Calculated properties

Q: What does r2SCAN+rVV10 give for AlMn (P4/mmm, no. 123) (remark: not the ground state; doubtful: it relaxed to a cell whose proportions differ from the given one's by over 8%)?
A: The V/N is 14.0 Å3/atom.

Q: What does MACE-MPA-0 (machine-learned potential) give for CuIn2Al3O8 (Cm, no. 8)?
A: The K_0 is 158 GPa.

Q: What does PET-OMat-S+D3(BJ) (machine-learned potential) give for SC16 aluminium arsenide?
A: The K_0 is 71 GPa.
In experiments on AlAs (F-43m), the bulk modulus is 77.2 GPa.

Task: estimate the HSEsol result for TlCu2Br3 (Cmcm) (on the lattice of CsCu2Br3).
Answer: calculated minimum vertical band gap 2.981 eV

Q: What does GGA-PBEsol give for L10 NiZn (P4/mmm) (+3% biaxial strain in the (001) plane, other dimensions held)?
A: The lowest zone-center optical phonon frequency (negative if imaginary) is 223.7 cm-1.

Task: estimate the r²SCAN result for a sheet of Hf2ZrS4Se2 (+1.6% uniaxial strain along a shortest lattice vector).
Answer: unit-cell edge length a 3.762 Å, b lattice parameter 19.14 Å, ⟨d_NN⟩ 2.569 Å, out-of-plane distance between the outermost atoms 3.143 Å, minimum first-shell distance around S 2.532 Å and d_max from S to its first coordination shell 2.581 Å

Task: estimate the HSE06@PBE result for HfZrO4 (I41/a).
Answer: calculated minimum vertical band gap 6.305 eV

Q: What does MACE-MPA-0 (machine-learned potential) give for BaSrHfTiO6 (P42/mmc)?
A: The formation energy is -3.38 eV/atom.

Q: What does SevenNet-l3i5+D3(BJ) (machine-learned potential) give for ordered GaTe0.25Se0.5S0.25 (P3m1, no. 156)?
A: The shear modulus (VRH average) is 11.09 GPa, the Young's modulus (Voigt–Reuss–Hill average) is 29.47 GPa, the single-crystal elastic constant C11 is 63.29 GPa, the single-crystal elastic constant C12 is 28.01 GPa, the single-crystal elastic constant C13 is 13.39 GPa and the single-crystal elastic constant C33 is 37.47 GPa.

Task: estimate the r2SCAN+rVV10 result for LuB6 (Pm-3m).
Answer: calculated E_gap 0.00 eV

Q: What does GGA-PBEsol give for strontium digallide (P6/mmm, no. 191) (ε_[1-100] = +1.6%, uniaxial)?
A: The average transverse strain is -0.326 %.

Task: estimate the DFT-LDA result for CoAuC2 (Amm2, no. 38).
Answer: N(E) within ~0.2 eV of E_F 1.050 states/eV per atom, mean Fermi velocity ⟨v_F⟩ 2.457 10⁵ m/s, spin polarization near E_F -68.31 % and largest on-site spin moment 1.511 Bohr magnetons

Q: What does HSE give for Sc2RuFeO6 (R3, no. 146) (remark: doubtful)?
A: The calculated E_gap is 0.00 eV.

Q: What does AM05 give for Ti3AlB (Pm-3m, no. 221) (lattice fixed to that of Ti3AlC)?
A: The calculated E_gap is 0.00 eV.

Task: estimate the HSE result for aluminium tantalate (Cmmm, no. 65) (at 6 GPa).
Answer: calculated minimum vertical band gap 3.423 eV

Task: estimate the GGA-PBE result for ordered Ga0.5Al0.5Sb (P-4m2, no. 115).
Answer: calculated E_gap 0.34 eV